Calculated properties

[DFT (LDA)] Ga7AlP8 (Pm), neutral H interstitial, 32-atom cell (remark: doubtful): net spin moment of the cell = 0.353 μB, largest spin moment on one atom = 0.100 μB
[DFT (PBEsol)] ScInGa2N4 (C2/m, #12), neutral Ga vacancy (V_Ga), 32-atom simulation cell (remark: doubtful: the moment doesn't fit the electron count, so bands are partly filled on this k-mesh): net spin moment of the cell = 1.495 μB, largest spin moment on one atom = 0.179 μB